Computed values

HISS gives an S vacancy with added 2 F near the interface of amorphous SiO2 on monolayer MoS2 (1.5 Å into the monolayer MoS2 from interface 1) (remark: one site in one model; a nearby site is lower; a lower state of another sort isn't counted; includes a wider rearrangement of the stack; not checked against measurements) a total energy gain from adding 2 free F atoms, charge state -2 throughout of 6.92 eV.

DFT-r2SCAN gives an O atom (bonded to 4 Zn; 2.58 Å from the defect) at an O vacancy holding two H (charge 0; as two H on metals; the missing O was bonded to 1 In and 3 Zn; nearest metals Zn at 1.9 Å, Zn at 2.1 Å, Zn at 2.3 Å, In at 2.6 Å and Zn at 3.1 Å) in amorphous indium gallium zinc oxide with an atomic ratio of In:Ga:Zn = 1:1:4 (remark: such values missed their lab check; a learned potential made the glass) a ¹⁷O quadrupolar coupling constant C_Q of -2.22 MHz and a η (EFG) of 0.24.

HSE06 (relaxed in HSE06) gives N on O's site in amorphous In-Ga-Zn oxide (In:Ga:Zn = 5:1:6) (at an O site originally bonded to In at 2.03 Å, Zn at 2.05 Å, In at 2.09 Å, Zn at 2.44 Å) (remark: a learned potential made the glass; not checked against measurements, and a related check on crystals missed; one site in one model) an energy of the oxygen vacancy filling reaction with half a molecule of N2 (defect charge 0 unfilled and -1 filled, Fermi level at the conduction band minimum, negative if favoured) of 1.94 eV and an energy of the oxygen vacancy filling reaction with half a molecule of N2 (defect charge +2 unfilled and -1 filled, Fermi level at the conduction band minimum, negative if favoured) of 1.61 eV.

r2SCAN-D4//ωB97X-D3(BJ) predicts that the gas-phase dissociative ionization e⁻ + hfac → CF3CCHC(O)CF3 + O⁺ + 2 e⁻ (parent molecule: the neutral radical of the hexafluoroacetylacetonato ligand) (remark: not checked against measurements) has a thermochemical threshold at 0 K of 19.09 eV.

r2SCAN ΔSCF on r2SCAN+rVV10 geometries gives a surface Si atom (bonded to 3 Si, and to I of the adsorbate; 0.3 Å below the adsorbate-free surface's top heavy atom) beside reacted HI (split into I (on Si) and H (on Si)) on clean Si(100)-p(2×2) with buckled dimers (0.85 nm⁻² coverage) (remark: its lab check passed, but had no case like this; other products may be lower) a Si 2p3/2 core-electron binding energy (CEBE) from the adsorbate-free substrate's vacuum level on a scale anchored to one measured line of 104.83 eV, a Si 2p3/2 core-level shift with respect to the substrate line of 0.58 eV, an initial-state Si 2p3/2 chemical shift referenced to the substrate signal of 0.46 eV and a Si 2p3/2 XPS shift due to final-state effects, measured from the substrate's own peak of 0.12 eV.

rev-vdW-DF2 predicts that the band of the symmetric C-H stretch of CH2 bonded to C and Si (one mode per cell) at the reacting site after the step O-H* + Si(nPr)(OMe)3 → O-Si(nPr)(OMe)2* + MeOH on Q³ α-cristobalite SiO2(101) surface (4.9 SiOH nm⁻²) (supercell cross-section 1.6 nm²) (remark: such values missed their lab check in r2SCAN+rVV10; the product may have lower forms) has a harmonic frequency of 2916 cm^-1.

ωB97M-V/SMD//B3LYP-D4 predicts that the aqueous oxidation of the Si-Si bond of SiH2-SiH2 in the ring SiH2(SiH2)3 (a cluster model of amorphous silicon) by HO2⁻ (3 further explicit waters, etchant at 1 mol/L, a second alternative to the lowest path found, multistep oxidation) (remark: this method missed its lab check) has an activation free energy at 25 °C (largest rise from the reactants or any earlier minimum) of 45.8 kJ mol⁻¹.

ωB97M-V//ωB97X-D3(BJ) gives the gas-phase ligand exchange BBr3 + AlCl3 → BBr2Cl + AlBrCl2 (remark: not checked against measurements) an enthalpy of the singlet transition state for step 1 of 2 relative to the separated reactants at 298 K of -25.1 kJ mol⁻¹.

DFT-HSE06 gives an As-on-In substitution (As_In) in InP (indium(III) phosphide) (most stable geometry for each charge state) a relaxation volume for q = +2, EF at the VBM of -5.0 Å3, a relaxation volume ΔV_rel of the +2 charge state, Fermi energy at the conduction band edge of 23.4 Å3, a ∂E^f/∂ε_biax, (001) plane, tensile ε > 0, q = +2, EF = VBM of 20 meV/% and a rate of change of formation energy with axial tensile strain, stress applied along [110] only, charge +2, electron chemical potential at the valence band maximum of 10 meV/%.

rev-vdW-DF2 gives hydrogen loss from adsorbed SiH2F (SiH2F* → SiHF* + H*) on the Si/Ti-terminated C54-TiSi2(131) slab with bulk axes a < b < c a length of the breaking Si-H bond in the transition state of 3.21 Å, a ν_imag of the transition state (magnitude, slab frozen) of 370 cm^-1, a q_Bader(ads) at the TS of -1.00 e and a ZPE correction to the forward barrier of -0.08 eV.

optB88-vdW//rev-vdW-DF2 gives *CHNH → *HCN + *H over W(110) (remark: the same calculation in rev-vdW-DF2 missed its lab check) a forward barrier Ea,fwd, referenced to the adsorbed reactant of 1.03 eV.

DFT-PBEsol gives Mo (molybdenum) in Im-3m ((112)[11-1] shear loading, all other σij = 0) (remark: past the first instability in r2SCAN) a true stress in shear at 28% strain of 21.0 GPa, a true stress in shear at 31.5% strain of 21.9 GPa, a true stress in shear at 35% strain of 22.3 GPa, a true stress in shear at 38.5% strain of 21.9 GPa and a true stress in shear at 42% strain of 20.6 GPa.

rev-vdW-DF2 predicts that SiMe3(OEt) adsorbed on TiN(111), with a full layer of O in the places of the next N (non-dissociative adsorption, θ = 1.08 nm⁻²) (remark: an idealized termination; a bond of the surface opens) has a shortest bond length between an O atom of the adsorbate and an Ti atom of the surface of 2.01 Å.

DFT-HSE06 predicts that monoclinic (P21/c) HfO2 with Yb on 12.5% of the cation sites and compensating vacancies on 3.12% of the O sites (stress-free, one quasi-random Hf28Yb4O62 cell) (remark: not checked against measurements) has a tr(ε∞)/3 of 4.14.

DFT (LDA) gives a (111)-stacked superlattice of perovskite-structured SrTiO3 and LaAlO3 (2:2 cation layers per repeat, no external stress) (remark: not checked against measurements) an energy of formation from the perovskites, 0.5 SrTiO3 + 0.5 LaAlO3 of 23.2 meV per formula unit.

r2SCAN with a full core hole predicts that an O atom (of a hydroxyl; neighbours Ga at 2.12 Å (which has 6 O), In at 2.18 Å (6 O), In at 2.33 Å (6 O); H at 0.978 Å; 0.98 Å from the defect) at interstitial H (charge +1; as a hydroxyl; nearest metals In at 2.6 Å, In at 2.8 Å, Ga at 2.8 Å, In at 2.9 Å and Ga at 3.1 Å) in amorphous indium gallium zinc oxide with an atomic ratio of In:Ga:Zn = 2:1:1 (1 eV broadening applied, energy calibrant: measured ZnO peak) (remark: such values missed their lab check; a learned potential made the glass) has an O K-edge XANES onset energy at σ = 0.25 Mb of 533.62 eV, an absorption-weighted mean photon energy ⟨E⟩ at the O K edge from 528 to 548 eV of 539.31 eV and an E_peak of the O K-edge absorption (single peak) of 535.8 eV.

transition-state theory on optB88-vdW//r2SCAN+rVV10 gives isopropoxodimethylaluminium adsorbed on a full inhibitor layer of acetylacetone (enol) (bound by Hacac → C5H7O2* + ½ H2; 2.7 per nm²), less one molecule per cell, on bare Cu(111) slab (10 Pa gas pressure, 1.48 nm² cell) (remark: not checked against measurements; with estimated vibrations) a lg θeq for molecular adsorption at 250 °C, with no reactions considered of 0.0.

rev-vdW-DF2 gives gaseous Ru(C5H4Cl)(C5H5) (C5H4Cl has SMILES Clc1cc[cH-]c1) (from the crystal with space group P21/c, 8 formula units per primitive cell, hypothetical packing copied from the Fe analogue, an ordered model of a disordered crystal) a dipole moment of 1.76 D and a d_avg(Ru–C) of 2.182 Å.

DFT-r2SCAN predicts that a Zn atom (bonded to 4 O at 1.90 to 2.07 Å) in amorphous indium gallium zinc oxide with an atomic ratio of In:Ga:Zn = 1:1:2 (melt-quench model no. 2, without defects) (remark: such values missed their lab check; a learned potential made the glass) has a zinc-67 quadrupolar coupling C_Q of -19.6 MHz and a η (EFG) of 0.86.

B3LYP-D4/C-PCM with no outer waters predicts that [Cd(H2O2)(OH)2(H2O)2] in aqueous solution (distorted square pyramidal, singlet, ligand bound by 1 OH, protonated at O and coordinated O; ligand, in any protonation state: peroxide) has a maximum harmonic vibrational wavenumber of 3831 cm^-1.

DFT-r2SCAN gives Cl-for-Ru substitution at the Σ5 (310)[001] symmetric tilt grain boundary in RuAl of CsCl type (one solute atom per 0.84 nm²) (remark: not checked against measurements) a free-surface minus interface segregation energy per solute atom (Rice-Wang, negative = embrittling), with the most stable site on either fracture surface of -3.71 eV, a change in ideal work of separation per area, solute in its most stable free-surface site on either side of -0.70 J m-2 and a surface binding energy of the solute with respect to a substitutional site in bulk RuAl, most stable site on either fracture surface, negative for binding of -5.54 eV.

ωB97M-V//ωB97X-D3(BJ) predicts that the gas-phase dissociation InMe(iPr)⁺ → InMe + iPr⁺ (remark: not checked against measurements) has a ΔE_diss(0 K) of 2.25 eV.

HSE06 on r2SCAN geometries gives a Ga atom (neighbours O at 1.92, 1.92, 1.97 and 1.99 Å; nearest metal Ga at 2.95 Å; 1.7 Å from the defect) with the most spin in its sphere at an O vacancy (charge +1; the missing O was bonded to 3 Ga; nearest metals Ga at 1.7 Å, Ga at 1.9 Å, Ga at 2.0 Å, Ga at 3.1 Å and Ga at 3.4 Å) in a-Ga2O3 (remark: a learned potential made the glass; this form is never the stable one in HSE06) an integrated s spin density within the atom's PAW sphere of 0.105 electrons, a p-orbital spin population in the atom's PAW sphere of 0.077 electrons and a local d spin magnetization in the PAW sphere of 0.012 electrons.

PBE0-D3(BJ) gives gaseous RuBr3 an energy of the sextet relative to the quartet of 20.9 kJ/mol and an energy of the doublet relative to the quartet of 44.6 kJ/mol.